DFT results

transition-state theory on optB88-vdW//r²SCAN+rVV10 (no better than guessing on published processes) gives the initial uptake of bis(cyclopentadienyl)ruthenium after the inhibitor butylphosphonic acid (100 Pa; a full layer wherever it stays) on bare Ru(0001) versus methylated amorphous SiO2 (a model of SiOCH), with 2.8 Si-CH3 and 1.4 OH per nm² (precursor pressure of 10 Pa) (remark: r2SCAN+rVV10 missed its lab check on sticking probabilities; first steps on ideal surfaces, not a film's selectivity; one patch of a glass that a learned potential made; the slab may have a lower form; this approach missed its lab check on selectivity; uptake on Ru(0001) is rough) a log10 of the uptake rate on Ru(0001) over that on SiOCH (150 °C) of -38.0 and a log10 of the uptake rate on Ru(0001) over that on SiOCH (250 °C) of -30.8.